{"compound": "LaPtBi", "space_group": "P63mc", "method": "r²SCAN", "V/N [Å³ per atom]": 26.6}
{"compound": "F6Li3Sc", "space_group": "P-3c1", "method": "PBE0", "V/N [Å³ per atom]": 10.7}
{"compound": "beta-hafnium nitride iodide", "method": "r²SCAN+rVV10", "V/N [Å³ per atom]": 20.6}
{"compound": "ordered Hg0.5Cd0.5O", "space_group": "Cm", "method": "r²SCAN", "enthalpy of formation [eV per atom]": -0.84}